| Compound | Space group | Functional | Modulus of elasticity in shear [GPa] | E [GPa] |
|---|---|---|---|---|
| silver copper fluoride (AgCuF5) | C2/c | r2SCAN meta-GGA | 27 | 67 |